Simulation summary

crystal	symmetry	case	method	remark	result
ordered GeTe₀.₆₂₅Se₀.₃₇₅	-	free-standing 2D crystal	DFT-PBE	-	mean nearest-neighbor separation 2.640 angstrom; thickness excluding van der Waals radii 3.109 angstrom; cell parameter a 8.693 angstrom; lattice parameter b 16.57 angstrom; mean interatomic distance between tellurium and its 3 nearest neighbouring atoms 2.827 angstrom; mean interatomic distance between selenium and its 3 nearest neighbouring atoms 2.624 angstrom
Mn₂Fe₃ intermetallic	C2/m	(001) face, 8.8 Å film	DFT-PBEsol	-	average DOS within approximately ±0.2 eV of the Fermi level 1.150 states/eV per atom; near-EF spin polarization 27.24 %; largest atomic spin magnetic moment 3.298 μB
MgGeO₂	Pnma	-	PBE0@PBE	-	calculated energy band gap 2.56 eV
Au₂Cu₂In₃Sn intermetallic	P3m1	Ni substitutional on Au (NiAu) (next to 2 Cu, 3 In and 3 Sn), 12.5% Ni	DFT-PBEsol	-	average DOS within approximately ±0.4 eV of the Fermi level 0.382 states/eV per atom
Sc₃Al intermetallic	Pm-3m	(111) face, 10.1 Å film	DFT (LDA)	doubtful: it includes the strain energy of another functional's geometry	surface energy σ 1.47 J/m2
SnSi3CGe3	Cm	(010) surface, 7.6 Å film	DFT-PBEsol	doubtful: it includes the strain energy of another functional's geometry	surface energy σ 0.86 J/m2
Y₃InAs₂Br₆	Fmmm	-	MACE-MPA-0 (machine-learned potential)	-	highest phonon frequency at q = 0 for the cell used in the calculation 207.6 cm^-1
IrO2	P42/mnm	(110) surface, 16.0 Å film	DFT (LDA)	-	WF 6.44 eV
ordered AgCl₀.₅Br₀.₅	R-3m	(11-20) face, 7.9 Å film	HSE06@PBE	-	electron affinity 4.27 eV
IrPt₂Cu₃ intermetallic	P3m1	Ga substitutional on Pt (GaPt) (next to 6 Cu and 6 Pt), 25% Ga	DFT-PBE	-	cell parameter a 2.722 angstrom; lattice constant c 12.98 angstrom; average of the 12 shortest interatomic distances from the doping site 2.666 angstrom; change in cell volume per atom -0.361 %
chromium diantimonide (CrSb₂)	Pnnm	Sn substitutional on Sb (SnSb), 1 in 16	DFT-PBE	not the ground state	ΔE_sub 0.31 eV
ordered Sc₀.₅In₀.₅N	R-3m	-	DFT (LDA)	-	conduction-band effective mass 0.37 m_0
ordered Si₀.₅Sn₀.₅	Pmm2	-	PET-OMat-S (machine-learned potential)	-	ΔEf 0.16 eV/atom
cesium osmium oxide (CsOs₂O₆)	I4₁/amd	neutral O vacancy (VO), 36-atom cell	DFT-r2SCAN	doubtful: the average over energy may be far from the value at the Fermi level itself, and can even change the other way	average DOS within approximately ±0.4 eV of the Fermi level 0.524 states/eV per atom
ordered W₀.₅Mo₀.₅Te₂	P-6m2	Sb substitutional on W (SbW), 1 in 4	DFT (LDA)	-	calculated HOMO-LUMO energy gap ΔEHL 0.000 eV
PtNi₂ intermetallic	Immm	(001) face, 11.6 Å film	DFT-PBE	-	WF 4.00 eV
Ga2SeS	R3m	sheet, 1 layer	HSE06@PBE	-	calculated energy band gap 3.09 eV
BiSbS₃	C2	-	HSE06+D3(BJ)	-	calculated largest energy gap near the Fermi level 1.365 eV; calculated HOMO-LUMO energy gap ΔEHL 1.365 eV
ordered Ga₀.₂Al₀.₈As	Imm2	(100) face, 8.0 Å film	DFT-PBE	-	electron affinity 3.99 eV
In₂Ga₄P₃As₃	Cm	-	PET-OMat-S (machine-learned potential)	-	VRH shear modulus G 36.53 GPa; VRH Young's modulus 91.43 GPa; highest phonon frequency at q = 0 for the cell used in the calculation 331.9 cm^-1; mixing enthalpy with respect to P3m1 In₂PAs and P3m1 Ga₂PAs 4.973 meV atom⁻¹; ν_VRH 0.251; Vickers hardness (empirical model) 5.517 GPa
TaMoS₃Se	P3m1	neutral Ta vacancy (VTa), 24-atom cell	r2SCAN+D3(BJ)	-	average nearest-neighbor outward relaxation at the defect site 0.051 angstrom; maximum displacement of a host atom from its unrelaxed position 0.513 angstrom
RuCo₂ intermetallic	C2/m	(001) face, 11.4 Å film	DFT-r2SCAN	-	magnetic moment per atom 1.50 μB per atom
NiIn₂ intermetallic	I4/mcm	(101) face, 6.3 Å film	DFT-PBE	-	WF 4.21 eV
TiAu4	I4/m	(001) surface, 7.9 Å film	DFT-PBEsol	-	calculated energy band gap 0.00 eV